First-principles data

reaction Al(C2H5)2(Cp)* → Al(C2H5)2* + (Cp)* on Al/Sc-terminated Al3Sc(111) by rev-vdW-DF2 → r(Al···C) of the scissile bond in the transition structure 2.58 Å, magnitude of the imaginary vibrational wavenumber at the saddle point, slab kept rigid 88 1/cm, q_ads(TS), net Bader charge -0.58 e, ΔE_ZPE‡ for the forward reaction 0.03 eV